Q: What does PBE+D3(BJ) give for TiSSe (P-3m1)?
A: The volume is 19.8 Å3/atom.

Q: What does SevenNet-0 (machine-learned potential) give for HfTaCrN3 (Imm2)?
A: The lowest q = 0 optical phonon frequency ν_opt (minus sign if imaginary) is 43.31 cm^-1.